Simulation summary

formula  symmetry  theory  remark  formation energy [eV/atom]
La2Fe2CoPtB4  C222  BEEF-vdW  -  -0.42
Cu9Al2In  Immm, No. 71  r2SCAN meta-GGA  -  -0.11
η-Ta2N3  Pnma, No. 62  HSE06 hybrid DFT  doubtful: it includes the strain energy of another functional's geometry  -1.12
Sc3AgAl3Ge2  P-62m, No. 189  vdW-DF3-opt2  doubtful: it includes the strain energy of another functional's geometry  -0.60
Sr3Au2Al7  R-3m, No. 166  r2SCAN meta-GGA  doubtful: it includes the strain energy of another functional's geometry  -0.44
BaSr4O5  C2/m  DFT-LDA  doubtful: it includes the strain energy of another functional's geometry  -3.18
NiCu2AgAl  Pm  MACE-MPA-0 (machine-learned potential)  -  0.08
Cu2MoBr6  R-3, No. 148  TM  doubtful: it includes the strain energy of another functional's geometry  -0.53
K2TlFeO4  I-4, No. 82  r2SCAN meta-GGA  not the ground state  -1.44
PtTaNbTe6  Cm, No. 8  PET-OMat-S (machine-learned potential)  doubtful: it includes the strain energy of another functional's geometry  -0.36
Bi3S4  R-3m  MACE-MPA-0 (machine-learned potential)  doubtful: it includes the strain energy of another functional's geometry  -0.28
InGa2AlS6  C2/c  r²SCAN+SOC  -  -0.90